Simulation summary

## Y$_5$SnSe$_5$ [C2/m]
r2SCAN+rVV10 results
elastic stiffness constant C$_{46}$: -0.8 GPa

## NiPd$_5$Al$_6$ [Immm]
r2SCAN results
elastic stiffness constant C$_{11}$: 278 GPa
elastic stiffness constant C$_{12}$: 148 GPa
elastic stiffness constant C$_{13}$: 88.1 GPa
elastic stiffness constant C$_{22}$: 219 GPa
elastic stiffness constant C$_{23}$: 149 GPa
elastic stiffness constant C$_{33}$: 275 GPa

## Li$_3$B$_5$O$_8$(OH)$_2$ [P4$_1$2$_1$2]
r2SCAN results
elastic stiffness constant C$_{11}$: 112 GPa
elastic stiffness constant C$_{12}$: 48.9 GPa
elastic stiffness constant C$_{13}$: 55.2 GPa
elastic stiffness constant C$_{33}$: 160 GPa
elastic stiffness constant C$_{44}$: 39.0 GPa
elastic stiffness constant C$_{66}$: 46.0 GPa

## Pd2CuSn4 [R-3m]
r2SCAN results
elastic stiffness constant C$_{11}$: 124 GPa
elastic stiffness constant C$_{12}$: 79.0 GPa
elastic stiffness constant C$_{13}$: 71.2 GPa
elastic stiffness constant C$_{33}$: 146 GPa
elastic stiffness constant C$_{44}$: 39.6 GPa
elastic stiffness constant C$_{14}$: 3.3 GPa

## Ba$_4$Pd$_3$Pt [Pmm2]
r2SCAN results
elastic stiffness constant C$_{44}$: 20.6 GPa
elastic stiffness constant C$_{55}$: 15.3 GPa
elastic stiffness constant C$_{66}$: 16.9 GPa

## SrCoAl6 [P4/mmm]
r2SCAN results
elastic stiffness constant C$_{11}$: 143 GPa
elastic stiffness constant C$_{12}$: 39.2 GPa
elastic stiffness constant C$_{13}$: 50.4 GPa
elastic stiffness constant C$_{33}$: 141 GPa
elastic stiffness constant C$_{44}$: 52.0 GPa
elastic stiffness constant C$_{66}$: 53.4 GPa

## AgCoO2 [P63/mmc]
r2SCAN+U results
elastic stiffness constant C$_{11}$: 320 GPa
elastic stiffness constant C$_{12}$: 98.2 GPa
elastic stiffness constant C$_{13}$: 104 GPa
elastic stiffness constant C$_{33}$: 464 GPa
elastic stiffness constant C$_{44}$: 18.2 GPa

## Y$_3$Ru$_2$Ge$_3$ [Cmcm]
r2SCAN results
elastic stiffness constant C$_{11}$: 197 GPa
elastic stiffness constant C$_{12}$: 85.5 GPa
elastic stiffness constant C$_{13}$: 61.0 GPa
elastic stiffness constant C$_{22}$: 160 GPa
elastic stiffness constant C$_{23}$: 58.5 GPa
elastic stiffness constant C$_{33}$: 210 GPa

## Ba6Bi3O [Cmc21]
r2SCAN+rVV10 results
elastic stiffness constant C$_{44}$: 6.7 GPa
elastic stiffness constant C$_{55}$: 7.3 GPa
elastic stiffness constant C$_{66}$: 3.4 GPa

## cubic perovskite RbPdF$_3$
r2SCAN results
elastic stiffness constant C$_{11}$: 153 GPa
elastic stiffness constant C$_{12}$: 36.0 GPa
elastic stiffness constant C$_{44}$: 18.8 GPa

## Mg$_4$PtSn [C2/c]
r2SCAN results
elastic stiffness constant C$_{11}$: 86.0 GPa
elastic stiffness constant C$_{12}$: 18.5 GPa
elastic stiffness constant C$_{13}$: 39.6 GPa
elastic stiffness constant C$_{22}$: 50.3 GPa
elastic stiffness constant C$_{23}$: 27.7 GPa
elastic stiffness constant C$_{33}$: 95.7 GPa

## La$_8$NiGa$_2$ [C2/m]
r2SCAN results
elastic stiffness constant C$_{46}$: 5.2 GPa

## VNiB [Cmcm]
r2SCAN results
elastic stiffness constant C$_{44}$: 177 GPa
elastic stiffness constant C$_{55}$: 253 GPa
elastic stiffness constant C$_{66}$: 176 GPa

## ordered Cs$_{0.25}$Rb$_{0.75}$Br [Cmmm]
r2SCAN+rVV10 results
elastic stiffness constant C$_{44}$: 3.2 GPa
elastic stiffness constant C$_{55}$: 17.7 GPa
elastic stiffness constant C$_{66}$: 3.2 GPa

## Sr2Mg2Zn [C2/c]
r2SCAN results
elastic stiffness constant C$_{46}$: 2.5 GPa

## Sb$_2$Br$_9$ [P-3m1]
r2SCAN+rVV10 results
remark: elastically unstable
elastic stiffness constant C$_{11}$: 22.8 GPa
elastic stiffness constant C$_{12}$: 11.8 GPa
elastic stiffness constant C$_{13}$: 5.0 GPa
elastic stiffness constant C$_{33}$: 13.0 GPa
elastic stiffness constant C$_{44}$: -4.5 GPa
elastic stiffness constant C$_{14}$: -5.6 GPa

## BaCu$_2$(PO$_4$)$_2$ [P-1]
r2SCAN results
elastic stiffness constant C$_{44}$: 33.9 GPa
elastic stiffness constant C$_{55}$: 32.0 GPa
elastic stiffness constant C$_{66}$: 25.0 GPa
elastic stiffness constant C$_{14}$: 10.4 GPa
elastic stiffness constant C$_{15}$: 12.0 GPa
elastic stiffness constant C$_{16}$: 3.5 GPa

## Ba$_2$ZnAs$_2$ [Cmc2$_1$]
r2SCAN+rVV10 results
elastic stiffness constant C$_{11}$: 91.7 GPa
elastic stiffness constant C$_{12}$: 25.2 GPa
elastic stiffness constant C$_{13}$: 20.4 GPa
elastic stiffness constant C$_{22}$: 47.6 GPa
elastic stiffness constant C$_{23}$: 28.2 GPa
elastic stiffness constant C$_{33}$: 46.0 GPa

## C18H18Cl2N2O2 [P-1]
r2SCAN+rVV10 results
elastic stiffness constant C$_{45}$: 0.5 GPa
elastic stiffness constant C$_{46}$: -0.1 GPa
elastic stiffness constant C$_{56}$: 1.4 GPa

## CuGe$_{12}$Si$_{16}$P$_3$ [P1]
r2SCAN results
elastic stiffness constant C$_{11}$: 176 GPa
elastic stiffness constant C$_{12}$: 37.1 GPa
elastic stiffness constant C$_{13}$: 45.1 GPa
elastic stiffness constant C$_{22}$: 182 GPa
elastic stiffness constant C$_{23}$: 37.9 GPa
elastic stiffness constant C$_{33}$: 174 GPa

## C$_6$H$_{18}$FeHgN$_4$Sb$_2$Se$_5$ [P-1]
r2SCAN+rVV10 results
elastic stiffness constant C$_{45}$: 0.0 GPa
elastic stiffness constant C$_{46}$: 0.4 GPa
elastic stiffness constant C$_{56}$: 0.6 GPa

## CaMgB6O8(OH)6·3H2O [P2/c]
r2SCAN results
elastic stiffness constant C$_{46}$: 11.4 GPa

## BaSc2Ni9 [R-3m]
r2SCAN results
elastic stiffness constant C$_{11}$: 194 GPa
elastic stiffness constant C$_{12}$: 100 GPa
elastic stiffness constant C$_{13}$: 94.0 GPa
elastic stiffness constant C$_{33}$: 233 GPa
elastic stiffness constant C$_{44}$: 52.0 GPa
elastic stiffness constant C$_{14}$: 13.9 GPa

## SnCl$_4$·2H$_2$O [Pbcn]
r2SCAN+rVV10 results
elastic stiffness constant C$_{44}$: 6.2 GPa
elastic stiffness constant C$_{55}$: 10.1 GPa
elastic stiffness constant C$_{66}$: 9.1 GPa

## Ti$_2$Ta$_3$Al$_3$ [Pmmm]
r2SCAN results
elastic stiffness constant C$_{11}$: 173 GPa
elastic stiffness constant C$_{12}$: 137 GPa
elastic stiffness constant C$_{13}$: 137 GPa
elastic stiffness constant C$_{22}$: 201 GPa
elastic stiffness constant C$_{23}$: 104 GPa
elastic stiffness constant C$_{33}$: 224 GPa

## ordered RhSb$_{0.5}$As$_{0.5}$ [Pmn2$_1$]
r2SCAN results
elastic stiffness constant C$_{11}$: 220 GPa
elastic stiffness constant C$_{12}$: 147 GPa
elastic stiffness constant C$_{13}$: 116 GPa
elastic stiffness constant C$_{22}$: 222 GPa
elastic stiffness constant C$_{23}$: 130 GPa
elastic stiffness constant C$_{33}$: 209 GPa

## Sc$_6$Si$_2$Se$_3$S [C2/m]
r2SCAN results
elastic stiffness constant C$_{11}$: 186 GPa
elastic stiffness constant C$_{12}$: 34.4 GPa
elastic stiffness constant C$_{13}$: 36.7 GPa
elastic stiffness constant C$_{22}$: 155 GPa
elastic stiffness constant C$_{23}$: 66.8 GPa
elastic stiffness constant C$_{33}$: 153 GPa

## Ba6Cu3N5 [P42mc]
r2SCAN results
elastic stiffness constant C$_{11}$: 96.1 GPa
elastic stiffness constant C$_{12}$: 37.1 GPa
elastic stiffness constant C$_{13}$: 39.7 GPa
elastic stiffness constant C$_{33}$: 71.2 GPa
elastic stiffness constant C$_{44}$: 17.5 GPa
elastic stiffness constant C$_{66}$: 14.7 GPa

## TiTa$_4$W$_3$ [Pmmm]
r2SCAN results
elastic stiffness constant C$_{44}$: 79.0 GPa
elastic stiffness constant C$_{55}$: 72.7 GPa
elastic stiffness constant C$_{66}$: 73.7 GPa

## Ti$_6$ZnBi$_2$ [P-62m]
r2SCAN results
elastic stiffness constant C$_{11}$: 181 GPa
elastic stiffness constant C$_{12}$: 81.8 GPa
elastic stiffness constant C$_{13}$: 71.1 GPa
elastic stiffness constant C$_{33}$: 138 GPa
elastic stiffness constant C$_{44}$: 62.3 GPa

## Pr$_2$ZrS$_5$ [Pnma]
r2SCAN results
elastic stiffness constant C$_{44}$: 56.0 GPa
elastic stiffness constant C$_{55}$: 34.8 GPa
elastic stiffness constant C$_{66}$: 52.3 GPa

## V$_3$Mo$_2$Cr$_2$ [C2/m]
r2SCAN results
elastic stiffness constant C$_{11}$: 337 GPa
elastic stiffness constant C$_{12}$: 96.9 GPa
elastic stiffness constant C$_{13}$: 109 GPa
elastic stiffness constant C$_{22}$: 352 GPa
elastic stiffness constant C$_{23}$: 76.1 GPa
elastic stiffness constant C$_{33}$: 301 GPa